Calculated properties

Within scalar-relativistic r2SCAN, a single gas-phase pair of neutral Ge and W atoms (lowest-energy spin-unrestricted solution found) is found to have a net number of unpaired spins at a separation of 0.35 Å of 0.00, a net number of unpaired spins at a separation of 0.4 Å of 0.00, a net number of unpaired spins at a separation of 0.45 Å of 0.00, a net number of unpaired spins at a separation of 0.5 Å of 0.00, a net number of unpaired spins at a separation of 0.6 Å of 0.00 and a net number of unpaired spins at a separation of 0.7 Å of 0.00.
An H atom (of a hydroxyl; nearest O at 0.969 and 2.21 Å; its O has Zn at 2.02 Å (which has 4 O), In at 2.15 Å (6 O), In at 2.46 Å (6 O)) at interstitial H (charge +1; as a hydroxyl; nearest metals Zn at 2.4 Å, In at 2.6 Å, In at 2.7 Å, In at 2.8 Å and In at 2.8 Å) in InGaZnO4 (amorphous, quench rate = 3 K/ps) was studied in HSE06 on r2SCAN geometries (remark: such values missed their lab check, which had only other elements; a learned potential made the glass), where its ²H NMR quadrupolar coupling parameter C_Q equals 0.290 MHz and its quadrupolar asymmetry equals 0.04.
A surface O atom (bonded to H and Si, and to Hf of the adsorbate; level with the adsorbate-free surface's top heavy atom) beside the adsorbed product of the step O-H* + HfCl4 → O-HfCl3* + HCl on dimerized Si(100) (2×1) fully covered by OH/H pairs, one per dimer, with the OH groups in line along one side of the row (areal coverage of 0.85 per square nanometer) was studied in r2SCAN on r2SCAN+rVV10 geometries (remark: the product may have lower forms), where its O Bader charge (ground state) equals -1.45 e and its net Bader charge of the core-ionized oxygen atom, core-hole charge included equals -0.99 e.
the reaction Ti(N(CH3)2)2Cl2* → Ti(N(CH3)2)Cl2* + N(CH3)2* on Al-terminated Al3Ti(110) was studied in r2SCAN+rVV10//rev-vdW-DF2 (remark: the same calculation in rev-vdW-DF2 missed its lab check), where its intrinsic activation energy of the surface step, from the adsorbed reactant equals 0.70 eV and its transition-state level on the energy profile, with the gas-phase reactant as zero equals -1.60 eV.
Within DFT-r2SCAN, polar o-Hf0.5Zr0.5O2 with 6.25% of the cations replaced by Sc and 1.56% of the O sites left vacant as compensation (εxx = εyy = -1% referred to the polar phase's (111) plane, this phase's own lowest-energy orientation, one SQS realization, Hf15Zr15Sc2O63) (remark: not checked against measurements) is found to have a computed energy gap (counting any defect levels) of 4.0 eV.
Within r2SCAN with HSE06 band edges, Ta on Ba's site in tetragonal BaTiO3 (P4mm) (in the growth that favours it most, with chemical potentials relative to the elements of -0.71 eV for Ta and -2.29 eV for Ba) (remark: the perfect host is probably unstable at 0 K; not checked against measurements) is found to have an E_form at the VBM (q = +3) of -6.56 eV and a defect formation energy at mid-gap of -1.60 eV.
S in place of N at the 180° domain wall on (10-10) in wurtzite AlN (the zigzag inversion boundary IDB*, charge +1, one defect per 93 Å² of wall) was studied in r2SCAN+rVV10, where its shortest bond distance around S at the energetically preferred domain-wall site equals 2.20 Å, its Bader atomic charge of S in the minimum-energy configuration at the domain wall equals -1.74 e, its d_min(S) in the preferred domain equals 2.20 Å and its Bader charge on S in the energetically favored domain equals -1.74 e.
Within harmonic transition-state theory on RPBE//rev-vdW-DF2, the reaction Me-amd* + H2O2* → HMe-amd* + OOH* on Ni(111) (HMe-amd: N,N'-dimethylacetamidine, Me-amd: N,N'-dimethylacetamidinate) (remark: a reactant or product has no intact minimum) is found to have a log10 of the forward rate coefficient in s⁻¹ per surface site at 200 °C, for unit coverages of the reactants of 11.3, a log10 of the forward rate coefficient in s⁻¹ per surface site at 300 °C, for unit coverages of the reactants of 11.4 and a log10 of the forward rate coefficient in s⁻¹ per surface site at 400 °C, for unit coverages of the reactants of 11.4.